Relaxed structures from a DFT study of these cases:
- a Si vacancy with added 2 H near the interface of Si4O5N2 on Si(001)
- a Si vacancy near the interface of Si4O5N2 on Si(001)

They can include metastable forms and reference structures, such as a clean host or a free molecule. Learned potentials proposed many of the starting structures, and made any amorphous part.

A periodic cell (H8N22O54Si153, charge +2), relaxed in HSE06:
237
Lattice="11.5491 0 0 0 11.5491 0 -0.5436 -0.5228 28.8671" pbc="T T T"
O 10.93 7.277 0.122
O 0.422 11.363 0.345
O 3.324 11.328 0.359
Si 10.33 11.414 0.536
Si 9.321 3.825 0.559
O 5.179 6.046 0.631
Si 4.963 11.257 0.644
Si 2.209 3.584 0.69
Si 4.602 7.555 0.694
Si 5.183 3.303 0.843
Si 9.504 7.447 0.983
Si 2.306 7.604 1.067
Si 1.873 11.366 1.159
Si 9.598 1.794 1.839
O 5.585 8.093 1.875
Si 9.596 9.572 1.984
Si 5.497 5.248 2.063
Si 1.837 5.542 2.073
Si 5.506 1.474 2.152
Si 9.425 5.516 2.216
Si 1.879 1.844 2.27
Si 5.57 9.682 2.315
Si 1.859 9.445 2.427
Si 7.614 1.735 3.283
Si 11.39 1.875 3.44
Si 7.438 5.609 3.425
Si 11.436 5.573 3.448
Si 7.658 9.665 3.414
Si 3.694 5.58 3.549
Si 11.376 9.468 3.548
Si 3.74 1.74 3.671
Si 3.737 9.595 3.784
Si 7.543 7.618 4.719
Si 11.406 -0.082 4.813
Si 7.626 -0.047 4.847
Si 7.541 3.664 4.759
Si 11.398 7.509 4.835
Si 11.42 3.722 4.884
Si 3.748 7.535 4.909
Si 3.751 3.704 4.957
Si 3.698 -0.074 5.109
Si 9.523 -0.081 6.223
Si 9.46 3.724 6.188
Si 9.452 7.55 6.152
Si 1.779 7.553 6.209
Si 5.695 7.576 6.214
Si 1.71 -0.088 6.291
Si 5.721 -0.089 6.284
Si 1.788 3.708 6.265
Si 5.7 3.695 6.26
Si 9.499 9.493 7.525
Si 9.512 1.823 7.599
Si 1.793 5.655 7.605
Si 5.705 5.655 7.593
Si 9.472 5.657 7.562
Si 1.756 9.492 7.559
Si 5.681 9.496 7.593
Si 1.77 1.813 7.65
Si 5.701 1.809 7.671
Si 3.745 5.667 8.944
Si -0.143 9.506 8.927
Si 3.697 9.516 8.893
Si 7.614 9.498 8.943
Si -0.139 1.818 9
Si 3.723 1.797 8.968
Si 7.637 1.812 9.02
Si -0.147 5.67 8.951
Si 7.601 5.668 8.984
Si 7.615 -0.151 10.34
Si -0.127 -0.139 10.33
Si 3.702 -0.145 10.301
Si -0.124 3.748 10.33
Si 3.732 3.731 10.311
Si -0.119 7.617 10.31
Si 3.71 7.625 10.288
Si 7.619 7.601 10.34
Si 7.64 3.761 10.356
Si 5.638 -0.148 11.629
Si 5.678 3.721 11.639
Si 5.644 7.68 11.626
Si 9.533 -0.152 11.733
Si 1.799 -0.148 11.707
Si 1.799 3.732 11.685
Si 9.561 3.773 11.749
Si 1.795 7.6 11.697
Si 9.555 7.636 11.718
Si 5.639 5.716 12.866
Si 1.771 1.799 13.047
Si 5.643 1.762 12.969
Si 9.468 1.799 13.043
Si 1.811 5.657 13.05
Si 9.692 5.742 13.086
Si 1.845 9.497 13.123
Si 5.693 9.563 13.089
Si 9.543 9.503 13.178
Si 7.608 5.819 14.086
Si 3.741 1.822 14.341
Si 3.781 5.692 14.307
Si 7.518 1.734 14.378
Si -0.181 1.776 14.403
Si 3.794 9.506 14.482
Si 7.596 9.666 14.536
Si 0.052 5.685 14.645
Si -0.046 9.465 14.558
Si 7.324 3.869 15.261
Si 7.52 7.6 15.617
Si 3.722 3.767 15.682
Si -0.234 -0.121 15.828
Si 3.766 -0.049 15.752
Si 3.886 7.524 15.784
Si 11.23 3.621 15.858
Si 7.61 0.012 16.07
Si 0.081 7.681 16.152
H 2.654 7.37 16.596
Si 8.998 3.856 16.768
Si 5.654 4.445 16.817
Si 9.442 7.1 16.785
Si 1.756 0.152 16.944
H 1.822 1.764 16.927
Si 1.761 3.417 16.948
Si 5.799 6.789 16.965
Si 5.549 -0.002 17.289
N 9.165 5.463 17.405
Si 9.618 -0.06 17.52
O 0.825 8.079 17.709
O 8.267 2.77 17.814
O 5.285 10.12 18.109
N 5.591 1.341 18.442
O 6.023 3.943 18.362
O 2.029 3.633 18.524
O 6.195 6.944 18.545
H 10.803 7.773 18.466
O 9.407 10.158 18.458
O 10.153 1.069 18.598
Si 6.856 2.577 18.633
N 9.793 7.599 18.569
Si 9.551 5.874 18.982
O 3.146 8.709 19.071
Si 1.528 8.425 19.208
Si 1.768 -0.019 19.296
O 10.967 5.257 19.405
Si 4.263 9.887 19.369
Si 9.25 8.975 19.549
N 3.473 -0.125 19.564
Si 4.483 1.275 19.812
N 1.012 10.012 19.838
N 0.984 1.494 19.906
Si 7.011 6.99 19.944
Si 1.903 3.019 20.042
N 7.679 8.602 20.03
Si 10.809 1.315 20.08
O 7.357 2.258 20.121
N 8.358 5.86 20.14
O 1.136 7.109 20.171
N 3.437 2.484 20.595
O 5.209 9.538 20.642
Si 0.351 5.69 20.673
O 10.293 9.057 20.812
O 7.391 11.162 20.77
O 10.109 2.494 20.932
O 1.303 4.34 20.87
O 10.582 0 20.975
H 6.005 6.768 20.979
Si 6.794 9.678 21.032
Si 6.984 1.124 21.242
Si -0.112 10.194 21.159
N 5.303 1.099 21.35
Si 8.962 5.635 21.761
N 10.723 5.906 21.952
H 2.844 0.493 22.093
Si 3.832 1.573 22.104
O 8.585 4.138 22.229
Si 9.198 2.646 22.298
O 7.963 1.588 22.436
O 8.035 6.733 22.497
O 7.086 9.239 22.563
O 0.659 10.333 22.578
Si 7.135 7.797 23.318
O 5.577 7.34 23.388
O 10.1 2.444 23.602
O 3.931 2.026 23.655
H 1.193 4.708 23.709
Si 10.946 6.192 23.671
O 10.788 7.771 24.021
Si 1.029 10.867 24.117
H 7.039 4.378 24.342
N 0.828 5.467 24.268
O 3.212 8.076 24.347
O 2.513 -0.066 24.375
O 9.593 5.578 24.352
O 0.019 0.514 24.491
Si 4.677 7.486 24.727
Si 3.582 1.029 24.943
Si 10.498 1.631 24.945
N 7.797 7.763 24.889
N 0.876 9.475 25.089
N 7.087 4.97 25.157
Si 8.361 6.103 25.287
Si 10.901 8.751 25.323
O 4.918 0.262 25.427
O 4.578 6.02 25.432
Si 2.181 8.484 25.55
O 9.778 9.895 25.452
O 9.244 0.895 25.646
N 5.359 8.619 25.83
Si 1.331 5.525 25.935
O -0.455 2.711 25.975
Si 7.04 8.837 26.035
N 7.272 10.556 26.045
O 3.043 1.942 26.155
Si 5.732 5.142 26.193
O 1.791 7.05 26.195
Si 8.906 10.995 26.285
O 2.457 4.441 26.356
Si 5.928 -0.08 26.672
O 10.905 7.88 26.673
O 2.936 9.348 26.673
N 5.098 3.672 26.81
N 8.875 6.166 26.898
Si 3.4 3.293 27.021
N -0.014 5.219 26.967
Si 4.438 9.102 27.191
O 6.474 1.3 27.319
Si -0.391 3.58 27.338
O 6.315 6.022 27.434
Si 10.465 6.49 27.39
O 7.461 8.373 27.535
Si 7.649 6.794 27.932
N 5.087 10.541 27.89
O 9.242 10.98 27.872
Si 6.068 2.75 27.954
O 9.84 3.541 28.234
O 0.697 2.857 28.271
O 4.387 7.905 28.256
O 7.41 3.428 28.541
H 1.231 7.305 28.579
N 3.185 3.017 28.739

A periodic cell (H8N22O54Si153, charge +1, net moment 1 μB), relaxed in HSE06:
237
Lattice="11.5491 0 0 0 11.5491 0 -0.5436 -0.5228 28.8671" pbc="T T T"
O 10.912 7.289 0.16
O 3.304 11.319 0.338
O 0.394 11.351 0.319
Si 10.303 11.418 0.511
Si 9.299 3.837 0.584
O 5.157 6.029 0.608
Si 4.944 11.247 0.629
Si 2.199 3.561 0.652
Si 4.577 7.536 0.672
Si 5.19 3.291 0.828
Si 9.471 7.446 0.996
Si 2.277 7.583 1.032
Si 1.847 11.349 1.128
Si 9.568 1.786 1.826
O 5.554 8.072 1.86
Si 5.47 5.238 2.047
Si 1.797 5.52 2.03
Si 9.557 9.576 1.964
Si 5.486 1.459 2.132
Si 1.845 1.828 2.233
Si 9.375 5.518 2.232
Si 5.535 9.663 2.295
Si 1.82 9.421 2.387
Si 7.585 1.717 3.263
Si 11.362 1.857 3.416
Si 7.39 5.603 3.424
Si 11.404 5.554 3.425
Si 7.621 9.65 3.39
Si 3.648 5.558 3.51
Si 11.34 9.451 3.517
Si 3.704 1.722 3.632
Si 3.691 9.566 3.745
Si 7.501 3.645 4.732
Si 7.502 7.609 4.702
Si 7.588 -0.069 4.818
Si 11.36 7.492 4.808
Si 11.369 11.444 4.784
Si 3.705 3.684 4.914
Si 11.383 3.702 4.858
Si 3.701 7.51 4.872
Si 3.648 11.447 5.056
Si 9.412 7.525 6.128
Si 9.482 -0.111 6.191
Si 1.752 3.681 6.232
Si 5.65 3.67 6.212
Si 9.419 3.698 6.157
Si 1.74 7.529 6.181
Si 5.644 7.551 6.178
Si 5.667 11.422 6.222
Si 1.672 11.431 6.253
Si 5.657 5.624 7.547
Si 9.425 5.627 7.534
Si 1.717 9.467 7.528
Si 5.626 9.471 7.546
Si 9.453 9.467 7.499
Si 1.73 1.78 7.606
Si 5.635 1.768 7.587
Si 9.461 1.793 7.561
Si 1.752 5.625 7.572
Si 3.688 1.753 8.91
Si 7.547 1.765 8.932
Si 11.37 1.778 8.947
Si 3.707 5.632 8.907
Si 7.542 5.629 8.943
Si 11.361 5.632 8.915
Si 3.658 9.487 8.861
Si 7.55 9.466 8.898
Si 11.365 9.477 8.892
Si 3.698 3.677 10.249
Si 3.672 7.591 10.249
Si -0.168 -0.167 10.29
Si 3.671 -0.172 10.263
Si 7.536 -0.171 10.276
Si -0.168 3.696 10.278
Si 7.535 3.687 10.272
Si -0.164 7.583 10.266
Si 7.544 7.568 10.29
Si 5.592 -0.176 11.618
Si 9.454 -0.168 11.642
Si 1.778 3.662 11.613
Si 5.609 3.687 11.62
Si 9.455 3.654 11.612
Si 1.758 7.559 11.646
Si 5.587 7.645 11.615
Si 9.485 7.596 11.636
Si 1.772 -0.18 11.658
Si 9.524 5.61 12.868
Si 5.542 5.681 12.866
Si 5.604 1.735 12.967
Si 9.429 1.742 13.006
Si 1.754 1.752 13.018
Si 1.775 5.582 12.95
Si 1.821 9.466 13.063
Si 5.642 9.532 13.086
Si 9.452 9.502 13.057
Si 7.539 5.782 14.034
Si -0.146 5.452 14.291
Si 3.679 5.67 14.327
Si -0.198 1.678 14.367
Si 7.494 1.722 14.366
Si 3.707 1.781 14.354
Si -0.14 9.434 14.37
Si 3.742 9.475 14.49
Si 7.569 9.628 14.509
Si 7.337 3.862 15.264
Si -0.177 7.405 15.504
Si 7.537 7.548 15.582
Si 3.704 3.735 15.695
Si -0.204 -0.226 15.794
Si 3.746 -0.083 15.792
Si 11.21 3.552 15.775
Si 3.815 7.507 15.827
Si 7.621 -0.005 16.045
H 2.595 7.436 16.672
Si 9.039 3.869 16.758
Si 5.657 4.446 16.805
Si 9.48 7.089 16.77
Si 1.732 3.39 16.943
Si 5.804 6.8 16.942
Si 1.742 0.08 17.024
H 1.736 1.718 16.965
Si 5.577 -0.013 17.299
N 9.295 5.437 17.411
Si 9.669 -0.029 17.478
O 8.302 2.758 17.777
H 0.115 7.985 18.216
O 1.063 8.217 18.201
O 5.338 10.131 18.165
O 6.057 3.954 18.348
N 5.643 1.359 18.424
N 9.823 7.647 18.419
O 9.46 10.233 18.443
O 10.254 1.118 18.531
O 1.974 3.638 18.523
O 6.298 6.968 18.498
Si 6.904 2.594 18.61
Si 9.706 6.006 18.951
Si 1.84 -0.001 19.427
O 11.132 5.443 19.45
O 3.315 8.722 19.405
Si 9.373 8.954 19.429
Si 4.387 9.946 19.489
N 3.558 -0.073 19.584
Si 1.714 8.484 19.658
Si 4.547 1.333 19.799
Si 7.136 7.051 19.888
Si 10.847 1.347 20.045
N 1.032 1.518 19.961
N 7.791 8.659 20.002
O 7.412 2.295 20.101
Si 1.93 3.049 20.059
N 8.493 5.931 20.121
N 1.2 10.099 20.165
N 3.485 2.528 20.582
O 1.332 7.15 20.594
O 10.381 9.073 20.744
O 5.366 9.661 20.741
O 7.516 -0.323 20.805
Si 0.448 5.741 20.793
O 10.562 0.039 20.932
O 10.146 2.534 20.893
O 1.356 4.345 20.931
H 6.131 6.821 20.926
Si 6.966 9.724 21.049
Si 7.048 1.173 21.237
Si -0.134 10.256 21.234
N 5.368 1.165 21.34
Si 9.022 5.66 21.738
N 10.763 5.9 22.018
H 2.911 0.515 22.081
Si 3.887 1.608 22.087
O 8.638 4.167 22.223
Si 9.255 2.681 22.272
O 8.003 1.652 22.443
O 8.083 6.71 22.533
O 7.25 9.255 22.579
O 0.461 10.419 22.731
Si 7.2 7.809 23.315
O 5.62 7.409 23.371
O 3.959 2.042 23.648
O 10.173 2.431 23.565
Si 10.965 6.183 23.72
H 1.226 4.712 23.753
O 10.813 7.762 24.082
Si 0.993 10.917 24.21
H 7.072 4.385 24.339
N 0.853 5.466 24.311
O 3.224 8.089 24.348
O 2.504 -0.043 24.364
O 9.631 5.561 24.422
O 0.061 0.584 24.696
Si 4.7 7.505 24.701
Si 3.583 1.044 24.925
N 7.822 7.757 24.908
Si 10.467 1.681 24.967
N 0.883 9.497 25.147
N 7.11 4.963 25.165
Si 8.381 6.099 25.308
O 4.905 0.26 25.426
O 4.604 6.025 25.386
Si 10.91 8.766 25.36
O 9.787 9.918 25.452
O 9.191 0.92 25.605
Si 2.197 8.503 25.555
N 5.373 8.615 25.829
O 10.951 2.811 25.996
Si 1.346 5.551 25.968
Si 7.052 8.834 26.035
N 7.266 10.554 26.033
O 3.042 1.966 26.133
Si 5.74 5.147 26.173
O 1.802 7.078 26.215
Si 8.893 11.018 26.258
O 2.475 4.473 26.389
Si 5.921 -0.085 26.661
O 10.891 7.92 26.729
O 2.961 9.37 26.668
N 5.103 3.679 26.8
N 8.878 6.169 26.927
Si 3.408 3.3 27.016
N 0.005 5.261 27.012
Si 4.454 9.095 27.187
O 6.466 1.296 27.305
Si -0.404 3.629 27.367
O 6.307 6.03 27.422
Si 10.463 6.517 27.425
O 7.458 8.38 27.545
O 9.223 11.02 27.848
Si 6.076 2.752 27.934
Si 7.637 6.798 27.938
N 5.096 10.534 27.89
O 0.721 2.841 28.203
O 4.378 7.893 28.244
O 9.898 3.621 28.359
O 7.439 3.417 28.487
H 1.216 7.294 28.543
N 3.191 2.998 28.729

A periodic cell (H8N22O54Si153, charge +1, net moment 1 μB), relaxed in HSE06:
237
Lattice="11.5491 0 0 0 11.5491 0 -0.5436 -0.5228 28.8671" pbc="T T T"
O 10.921 7.3 0.15
O 3.31 11.32 0.331
O 0.399 11.353 0.316
Si 10.307 11.422 0.504
Si 9.307 3.842 0.584
O 5.167 6.032 0.607
Si 4.949 11.248 0.622
Si 2.201 3.568 0.653
Si 4.588 7.539 0.665
Si 5.194 3.296 0.833
Si 9.48 7.451 0.989
Si 2.285 7.586 1.022
Si 1.853 11.352 1.123
Si 9.569 1.788 1.823
O 5.562 8.075 1.855
Si 5.477 5.243 2.048
Si 1.8 5.526 2.027
Si 9.557 9.58 1.962
Si 5.486 1.459 2.13
Si 1.847 1.83 2.229
Si 9.382 5.525 2.229
Si 5.537 9.666 2.292
Si 1.822 9.422 2.378
Si 7.584 1.718 3.264
Si 11.363 1.856 3.413
Si 7.396 5.606 3.424
Si 11.409 5.559 3.425
Si 7.62 9.655 3.395
Si 3.65 5.561 3.506
Si 11.342 9.451 3.513
Si 3.703 1.721 3.63
Si 3.69 9.563 3.738
Si 7.5 3.647 4.734
Si 7.5 7.61 4.706
Si 7.578 -0.064 4.827
Si 11.361 7.494 4.808
Si 11.366 11.443 4.781
Si 3.703 3.685 4.909
Si 11.385 3.703 4.855
Si 3.698 7.51 4.869
Si 3.641 11.443 5.049
Si 9.412 7.526 6.128
Si 9.481 -0.109 6.191
Si 1.753 3.681 6.23
Si 5.643 3.673 6.211
Si 9.421 3.698 6.154
Si 1.739 7.526 6.182
Si 5.637 7.55 6.18
Si 1.669 11.425 6.249
Si 5.648 11.424 6.231
Si 9.422 5.625 7.532
Si 1.714 9.464 7.529
Si 9.45 9.467 7.499
Si 1.731 1.774 7.598
Si 5.606 1.776 7.594
Si 9.463 1.795 7.562
Si 1.748 5.623 7.575
Si 5.642 5.623 7.551
Si 5.614 9.467 7.551
Si -0.168 1.778 8.943
Si 3.66 1.772 8.94
Si 7.532 1.756 8.911
Si 3.693 5.632 8.923
Si 7.534 5.622 8.935
Si 11.357 5.628 8.918
Si 3.647 9.485 8.874
Si 7.543 9.459 8.893
Si 11.363 9.473 8.892
Si 7.502 3.67 10.246
Si -0.15 -0.168 10.284
Si 3.683 -0.171 10.273
Si 7.539 -0.174 10.261
Si -0.171 3.691 10.281
Si 3.635 3.7 10.301
Si -0.174 7.58 10.268
Si 3.652 7.589 10.269
Si 7.536 7.558 10.284
Si 5.613 -0.183 11.623
Si 9.465 -0.182 11.614
Si 9.428 3.594 11.56
Si 5.585 3.667 11.611
Si 5.582 7.638 11.612
Si 9.473 7.562 11.631
Si 1.785 -0.16 11.665
Si 1.71 3.74 11.712
Si 1.73 7.574 11.674
Si 9.459 5.53 12.801
Si 5.47 5.659 12.837
Si 5.618 1.726 12.978
Si 9.425 1.71 12.994
Si 1.759 1.769 13.032
Si 9.468 9.488 13.027
Si 1.641 5.687 13.108
Si 1.843 9.478 13.079
Si 5.683 9.52 13.086
Si 7.479 5.713 13.96
Si -0.201 1.649 14.347
Si 3.646 5.699 14.342
Si -0.14 9.532 14.323
Si 7.512 1.679 14.384
Si 3.721 1.799 14.36
Si 11.17 5.431 14.406
Si 3.787 9.487 14.482
Si 7.625 9.58 14.509
Si 7.386 3.826 15.269
Si 7.875 7.454 15.474
Si 3.734 3.764 15.696
Si -0.243 -0.203 15.81
Si 3.76 -0.075 15.785
Si 11.207 3.469 15.775
Si 4.047 7.525 15.796
Si 7.626 -0.055 16.074
Si 10.042 6.629 16.099
Si 9.08 3.847 16.793
Si 5.716 4.456 16.791
Si 6.087 6.8 16.847
H 2.979 7.456 16.825
H 1.766 1.724 16.937
Si 1.753 3.398 16.925
Si 1.741 0.096 16.986
H 11.024 9.498 17.058
Si 5.572 -0.022 17.315
N 9.432 5.459 17.34
Si 11.17 8.109 17.495
Si 9.643 -0.041 17.566
O 8.301 2.78 17.816
O 1.143 8.051 18.11
O 5.316 10.131 18.187
O 6.05 3.962 18.35
N 5.633 1.356 18.436
O 6.4 7.027 18.433
O 1.997 3.647 18.504
O 10.251 1.143 18.56
Si 6.89 2.601 18.628
O 9.4 10.309 18.643
N 10.033 7.767 18.735
Si 9.739 6.084 18.891
Si 1.814 -0.002 19.379
O 11.124 5.401 19.411
O 3.291 8.722 19.422
Si 4.36 9.946 19.507
N 3.526 -0.078 19.601
Si 1.69 8.451 19.597
Si 9.368 9.029 19.656
Si 4.533 1.325 19.812
N 1.042 1.532 19.929
Si 7.147 7.047 19.871
Si 1.942 3.058 20.041
N 8.504 5.935 20.049
Si 10.861 1.393 20.062
O 7.392 2.293 20.118
N 7.769 8.653 20.091
N 1.101 10.068 20.051
O 1.302 7.146 20.548
N 3.49 2.54 20.583
Si 0.429 5.728 20.752
H 6.099 6.75 20.849
O 5.328 9.664 20.767
O 7.491 -0.326 20.855
O 10.148 2.584 20.892
O 1.357 4.347 20.91
O 10.624 0.121 21.006
O 10.29 9.202 21.016
Si 6.919 9.729 21.103
Si 7.033 1.179 21.261
Si -0.103 10.314 21.28
N 5.351 1.158 21.356
Si 9.021 5.674 21.682
N 10.758 5.903 21.988
H 2.876 0.561 22.105
Si 3.876 1.632 22.098
O 8.619 4.194 22.198
Si 9.248 2.711 22.268
O 8 1.677 22.451
O 8.084 6.737 22.474
O 7.193 9.272 22.635
O 0.626 10.472 22.707
Si 7.198 7.796 23.31
O 5.626 7.364 23.369
O 10.166 2.459 23.562
O 3.973 2.07 23.659
H 1.218 4.701 23.738
Si 10.966 6.185 23.692
O 10.836 7.764 24.066
Si 1.042 10.942 24.224
H 7.072 4.386 24.334
N 0.849 5.46 24.293
O 3.235 8.085 24.339
O 2.546 -0.028 24.407
O 9.631 5.569 24.398
O 0.076 0.599 24.669
Si 4.708 7.494 24.697
Si 3.618 1.071 24.941
N 7.831 7.747 24.896
Si 10.477 1.69 24.953
N 0.897 9.509 25.138
N 7.117 4.958 25.164
Si 8.39 6.094 25.302
Si 10.925 8.77 25.344
O 4.946 0.294 25.429
O 4.607 6.022 25.397
O 9.8 9.92 25.434
Si 2.207 8.504 25.543
O 9.207 0.92 25.592
N 5.386 8.614 25.816
O 10.963 2.812 25.991
Si 1.346 5.55 25.951
Si 7.066 8.833 26.021
N 7.282 10.554 26.029
O 3.059 1.976 26.15
Si 5.751 5.146 26.176
O 1.8 7.079 26.193
Si 8.909 11.018 26.247
O 2.481 4.479 26.384
Si 5.946 -0.079 26.667
O 10.896 7.924 26.713
O 2.973 9.362 26.661
N 5.113 3.681 26.808
N 8.889 6.166 26.92
Si 3.415 3.315 27.025
N 0.01 5.263 27.002
Si 4.469 9.094 27.176
O 6.49 1.296 27.326
Si -0.398 3.632 27.362
O 6.319 6.03 27.422
Si 10.473 6.523 27.415
O 7.472 8.38 27.531
O 9.239 11.022 27.838
Si 6.085 2.754 27.942
Si 7.65 6.8 27.93
N 5.106 10.535 27.882
O 0.727 2.847 28.201
O 4.394 7.894 28.237
O 9.902 3.619 28.353
O 7.442 3.43 28.497
H 1.227 7.293 28.531
N 3.195 3.013 28.736

A periodic cell (H8N22O54Si153), relaxed in HSE06:
237
Lattice="11.5491 0 0 0 11.5491 0 -0.5436 -0.5228 28.8671" pbc="T T T"
O 10.909 7.283 0.151
O 3.302 11.32 0.34
O 0.394 11.353 0.323
Si 10.302 11.416 0.515
Si 9.298 3.834 0.58
O 5.151 6.03 0.612
Si 4.942 11.245 0.631
Si 2.197 3.566 0.658
Si 4.574 7.538 0.675
Si 5.185 3.293 0.83
Si 9.471 7.446 0.991
Si 2.275 7.589 1.039
Si 1.847 11.354 1.134
Si 9.568 1.787 1.826
O 5.55 8.074 1.862
Si 1.798 5.526 2.038
Si 9.559 9.574 1.966
Si 5.483 1.46 2.132
Si 5.468 5.24 2.051
Si 1.846 1.833 2.239
Si 9.377 5.519 2.228
Si 5.533 9.665 2.3
Si 1.822 9.428 2.396
Si 7.584 1.722 3.263
Si 11.361 1.863 3.419
Si 7.392 5.608 3.421
Si 11.403 5.561 3.431
Si 7.621 9.653 3.391
Si 3.65 5.565 3.519
Si 11.34 9.458 3.525
Si 3.704 1.728 3.637
Si 3.693 9.574 3.756
Si 7.501 3.652 4.732
Si 7.502 7.613 4.705
Si 7.587 -0.063 4.817
Si 11.359 7.499 4.816
Si 11.368 11.454 4.789
Si 3.707 3.689 4.923
Si 11.382 3.708 4.863
Si 3.703 7.518 4.883
Si 3.651 -0.091 5.067
Si 9.409 7.535 6.135
Si 5.673 -0.114 6.231
Si 9.479 -0.1 6.193
Si 1.751 3.69 6.238
Si 5.655 3.679 6.218
Si 9.415 3.708 6.159
Si 1.739 7.539 6.19
Si 5.649 7.56 6.187
Si 1.672 -0.105 6.26
Si 9.423 5.635 7.538
Si 1.715 9.481 7.535
Si 9.449 9.481 7.504
Si 1.73 1.793 7.618
Si 5.649 1.782 7.601
Si 9.454 1.803 7.563
Si 1.752 5.634 7.58
Si 5.66 5.632 7.555
Si 5.63 9.485 7.553
Si 3.698 1.768 8.913
Si 11.358 1.794 8.947
Si 3.708 5.641 8.913
Si 11.358 5.642 8.921
Si 3.66 9.504 8.864
Si 7.551 9.489 8.911
Si 11.36 9.493 8.896
Si 7.557 1.783 8.962
Si 7.544 5.637 8.953
Si 3.671 7.605 10.247
Si 3.678 -0.154 10.266
Si 7.538 -0.155 10.309
Si -0.181 -0.146 10.29
Si -0.177 3.707 10.284
Si 3.706 3.688 10.258
Si 7.551 3.709 10.307
Si -0.167 7.597 10.266
Si 7.548 7.583 10.289
Si 1.765 -0.143 11.636
Si 5.585 -0.149 11.647
Si 1.774 3.653 11.601
Si 5.614 3.704 11.642
Si 1.756 7.573 11.641
Si 9.482 7.613 11.639
Si 5.591 7.67 11.605
Si 9.46 -0.15 11.677
Si 9.471 3.689 11.661
Si 1.769 5.574 12.916
Si 5.564 5.718 12.864
Si 9.547 5.662 12.92
Si 1.745 1.76 13.032
Si 5.577 1.762 13.009
Si 9.438 1.765 13.042
Si 1.806 9.51 13.022
Si 5.646 9.536 13.094
Si 9.453 9.498 13.077
Si 7.543 5.816 14.06
Si -0.108 5.47 14.329
Si 3.677 5.647 14.277
Si -0.191 1.683 14.405
Si 7.485 1.748 14.384
Si 3.674 1.806 14.404
Si -0.129 9.435 14.369
Si 3.715 9.516 14.45
Si 7.568 9.625 14.525
Si 7.323 3.893 15.283
Si 0.213 7.442 15.557
Si 7.568 7.56 15.634
Si 3.614 3.779 15.716
Si 3.446 7.521 15.704
Si -0.187 -0.241 15.796
Si 3.717 -0.088 15.799
Si -0.281 3.549 15.81
Si 7.619 0 16.054
O 1.806 7.557 16.118
Si 9.067 3.881 16.735
Si 5.597 4.468 16.781
Si 9.67 7.118 16.785
Si 1.733 0.148 17.034
H 1.7 1.645 17.017
Si 5.655 6.84 16.951
Si 1.686 4.087 17.061
Si 5.562 -0.02 17.291
H 1.543 5.545 17.29
N 9.359 5.453 17.376
Si 9.68 -0.051 17.477
O 8.295 2.796 17.776
O 5.332 10.119 18.158
O 6.019 3.956 18.32
H 1.125 8.102 18.346
N 5.633 1.35 18.423
O 9.487 10.207 18.443
O 10.238 1.097 18.544
O 2.039 3.489 18.543
O 6.248 6.957 18.49
N 9.852 7.623 18.451
Si 6.886 2.608 18.591
Si 9.706 5.988 18.941
Si 1.827 -0.051 19.394
O 3.319 8.687 19.411
Si 9.4 8.927 19.43
O 11.104 5.367 19.465
Si 4.382 9.922 19.483
N 3.549 -0.108 19.597
Si 1.707 8.42 19.644
Si 4.536 1.303 19.8
Si 7.124 7.042 19.857
N 1.024 1.45 20.005
N 7.798 8.64 19.978
Si 10.847 1.307 20.054
O 7.392 2.3 20.088
Si 1.925 2.979 20.067
N 8.472 5.905 20.099
N 1.176 10.036 20.133
N 3.478 2.478 20.619
O 1.331 7.08 20.588
O 5.375 9.635 20.729
O 7.524 -0.338 20.777
Si 0.438 5.678 20.789
O 10.362 9.042 20.782
O 10.547 -0.002 20.941
O 10.144 2.5 20.899
O 1.337 4.283 20.942
H 6.139 6.821 20.918
Si 6.975 9.708 21.02
Si 7.048 1.157 21.209
Si -0.134 10.221 21.224
N 5.374 1.124 21.339
Si 9.006 5.635 21.713
N 10.747 5.871 22.013
H 2.948 0.44 22.113
Si 3.894 1.558 22.092
O 8.626 4.146 22.215
Si 9.245 2.659 22.261
O 7.997 1.627 22.426
O 8.08 6.68 22.537
O 7.26 9.238 22.557
O 0.487 10.397 22.717
Si 7.201 7.797 23.295
O 5.618 7.404 23.367
O 10.15 2.425 23.571
O 3.96 2.017 23.653
H 1.263 4.75 23.72
Si 10.952 6.167 23.705
O 10.799 7.749 24.07
Si 0.991 10.9 24.197
H 7.062 4.388 24.329
N 0.845 5.459 24.305
O 3.22 8.08 24.348
O 2.498 -0.06 24.389
O 9.633 5.546 24.436
O 0.049 0.564 24.676
Si 4.699 7.501 24.695
Si 3.581 1.031 24.929
N 7.816 7.75 24.897
Si 10.465 1.667 24.959
N 0.876 9.481 25.142
N 7.105 4.954 25.163
Si 8.376 6.093 25.301
Si 10.903 8.751 25.347
O 4.903 0.248 25.435
O 4.601 6.02 25.384
O 9.782 9.905 25.452
O 9.193 0.911 25.615
Si 2.192 8.492 25.554
N 5.369 8.611 25.826
O 10.966 2.787 25.995
Si 1.339 5.541 25.959
Si 7.05 8.827 26.025
N 7.265 10.548 26.035
O 3.044 1.955 26.14
Si 5.737 5.142 26.17
O 1.803 7.065 26.217
Si 8.893 11.007 26.26
O 2.47 4.463 26.383
Si 5.921 -0.092 26.665
O 10.887 7.905 26.717
O 2.956 9.358 26.669
N 5.099 3.674 26.801
N 8.87 6.162 26.923
Si 3.403 3.294 27.015
N -0.002 5.25 27.003
Si 4.451 9.09 27.184
O 6.463 1.29 27.312
Si -0.407 3.617 27.36
O 6.302 6.022 27.422
Si 10.456 6.506 27.416
O 7.453 8.373 27.536
Si 6.07 2.748 27.936
Si 7.632 6.794 27.934
N 5.094 10.527 27.892
O 9.222 11.006 27.852
O 0.713 2.841 28.214
O 4.379 7.889 28.244
O 9.886 3.609 28.341
O 7.43 3.415 28.494
H 1.21 7.3 28.55
N 3.186 3.001 28.73
